Lu4CaSrO8 in Amm2, orthorhombic by DFT-r2SCAN -> calculated smallest direct gap 3.611 eV
HgCl2 in Cmc21, on the lattice of HgBr2 by HSE06@PBE -> calculated smallest direct gap 4.319 eV [measured: unstrained HgCl2 (Pnma): band gap 4.4 eV]